Simulation summary

Calculations on Ir on the Ge site in chalcopyrite CdGeAs2 in I-42d, #122 (substituted fraction x = 1/8) with hybrid DFT (HSE06) (remark: doubtful: it includes the strain energy of another functional's geometry) yield a substitution energy of 1.23 eV.
With hybrid DFT (HSE06), we obtain for P on the Te site in tetragonal Hg3MgTe4 in I-42m, #121 (substituted fraction x = 1/16) a calculated widest gap near the Fermi level of 0.783 eV and a calculated gap between filled and empty levels of 0.000 eV.
With PBEsol+D3(BJ), we obtain for Sb substituting for Se in ZnSe in P42/mnm (1 in 16) a calculated widest gap near the Fermi level of 0.854 eV and a calculated gap between filled and empty levels of 0.000 eV. Measurements on undoped ZnSe (cubic, F-43m) find a band gap of 2.6 eV.
With DFT (r2SCAN), we obtain for Cd on the Ga site (site 1 of 3) in orthorhombic Ga4InPt3La2 in C222, #21 (substituted fraction x = 1/12) a lattice constant a of 6.170 Å, a lattice constant b of 6.164 Å, a lattice constant c of 10.80 Å, a mean distance from the doped site to its 4 nearest neighbours of 2.700 Å and a change in volume per atom of 1.133 %.